Crystal; Symmetry; Functional; Remark; Result
La₈Rh₂C; C2/m, No. 12; r2SCAN; -; 46 component of the elastic stiffness tensor in Voigt notation -1.3 GPa
Sc5Rh2; C2/c; r2SCAN; -; "11 component of the elastic stiffness tensor in Voigt notation 97.1 GPa; 12 component of the elastic stiffness tensor in Voigt notation 70.5 GPa; 13 component of the elastic stiffness tensor in Voigt notation 67.8 GPa; 22 component of the elastic stiffness tensor in Voigt notation 111 GPa; 23 component of the elastic stiffness tensor in Voigt notation 76.1 GPa; 33 component of the elastic stiffness tensor in Voigt notation 111 GPa"
TiVGe; P4/nmm; r2SCAN; elastically unstable; "11 component of the elastic stiffness tensor in Voigt notation 174 GPa; 12 component of the elastic stiffness tensor in Voigt notation 177 GPa; 13 component of the elastic stiffness tensor in Voigt notation 80.4 GPa; 33 component of the elastic stiffness tensor in Voigt notation 321 GPa; 44 component of the elastic stiffness tensor in Voigt notation 92.8 GPa; 66 component of the elastic stiffness tensor in Voigt notation 152 GPa"
Cd₃(C₄O₄)₂(OH)₂; C2/m, No. 12; r2SCAN+rVV10; -; "11 component of the elastic stiffness tensor in Voigt notation 55.0 GPa; 12 component of the elastic stiffness tensor in Voigt notation 38.2 GPa; 13 component of the elastic stiffness tensor in Voigt notation 53.1 GPa; 22 component of the elastic stiffness tensor in Voigt notation 138 GPa; 23 component of the elastic stiffness tensor in Voigt notation 44.5 GPa; 33 component of the elastic stiffness tensor in Voigt notation 85.4 GPa"
CoPdPt₂O₆; Cmmm, No. 65; r2SCAN+U; -; "44 component of the elastic stiffness tensor in Voigt notation 31.7 GPa; 55 component of the elastic stiffness tensor in Voigt notation 69.8 GPa; 66 component of the elastic stiffness tensor in Voigt notation 111 GPa"
Pd₃PtB₂; Pm, No. 6; r2SCAN; -; "44 component of the elastic stiffness tensor in Voigt notation 48.7 GPa; 55 component of the elastic stiffness tensor in Voigt notation 99.4 GPa; 66 component of the elastic stiffness tensor in Voigt notation 43.4 GPa; 15 component of the elastic stiffness tensor in Voigt notation 12.1 GPa; 25 component of the elastic stiffness tensor in Voigt notation 5.8 GPa; 35 component of the elastic stiffness tensor in Voigt notation 11.4 GPa"
Ba2Sb2O5; P21/c; r2SCAN; -; 46 component of the elastic stiffness tensor in Voigt notation -8.1 GPa
C₃₀H₂₀Cd₃N₁₄S₁₂; P1̄, No. 2; r2SCAN+rVV10; -; "44 component of the elastic stiffness tensor in Voigt notation 8.1 GPa; 55 component of the elastic stiffness tensor in Voigt notation 5.1 GPa; 66 component of the elastic stiffness tensor in Voigt notation 9.3 GPa; 14 component of the elastic stiffness tensor in Voigt notation -1.5 GPa; 15 component of the elastic stiffness tensor in Voigt notation 0.6 GPa; 16 component of the elastic stiffness tensor in Voigt notation -0.4 GPa"
Ti₄Mo₂Al₃; C2/m, No. 12; r2SCAN; -; "11 component of the elastic stiffness tensor in Voigt notation 199 GPa; 12 component of the elastic stiffness tensor in Voigt notation 122 GPa; 13 component of the elastic stiffness tensor in Voigt notation 86.4 GPa; 22 component of the elastic stiffness tensor in Voigt notation 201 GPa; 23 component of the elastic stiffness tensor in Voigt notation 109 GPa; 33 component of the elastic stiffness tensor in Voigt notation 232 GPa"
Ca2MnNbO6; P21/c; r2SCAN+U; -; 46 component of the elastic stiffness tensor in Voigt notation -21.5 GPa
K2NaCo(CN)6; P21/c; r2SCAN; -; "11 component of the elastic stiffness tensor in Voigt notation 28.4 GPa; 12 component of the elastic stiffness tensor in Voigt notation 19.6 GPa; 13 component of the elastic stiffness tensor in Voigt notation 11.3 GPa; 22 component of the elastic stiffness tensor in Voigt notation 39.0 GPa; 23 component of the elastic stiffness tensor in Voigt notation 12.7 GPa; 33 component of the elastic stiffness tensor in Voigt notation 34.7 GPa"
antimony sulfide bromide; Pnma, No. 62; r2SCAN+rVV10; -; "11 component of the elastic stiffness tensor in Voigt notation 32.8 GPa; 12 component of the elastic stiffness tensor in Voigt notation 13.4 GPa; 13 component of the elastic stiffness tensor in Voigt notation 15.6 GPa; 22 component of the elastic stiffness tensor in Voigt notation 68.8 GPa; 23 component of the elastic stiffness tensor in Voigt notation 16.1 GPa; 33 component of the elastic stiffness tensor in Voigt notation 32.4 GPa"